HSE06 hybrid DFT gives Ba2ScPaS6 in P21/c a computed min. direct gap of 3.04 eV, a computed Eg (with SOC) of 2.77 eV and a computed smallest direct gap including spin–orbit coupling (SOC) of 2.94 eV.
HSE06 hybrid DFT gives C6H4N2O7U in P212121 a computed min. direct gap of 4.26 eV, a computed Eg (with SOC) of 4.12 eV and a computed smallest direct gap including spin–orbit coupling (SOC) of 4.15 eV.
HSE06 hybrid DFT predicts that La2NiGaSe5 in Cmc21 has a computed min. direct gap of 0.88 eV.
HSE06 hybrid DFT gives CsGeON in Pca21 a computed min. direct gap of 4.22 eV and a computed Eg (with SOC) of 4.19 eV.